compound; functional; distance between the newly bonded Sc and Si atoms in the first product [Å]; MBO(Sc–Si) for the new bond in the first product; Hirshfeld charge of Sc in the first product [e]; H-C bond length in the second product (bond formed by the reaction) [Å]; Mayer bond index for the H-C bond formed in the second product
gas-phase silylation ScCp2Cl + SiH4 → Sc(SiH3)CpCl + CpH; ωB97X-D3(BJ); 2.69; 0.90; 0.50; 1.11; 0.92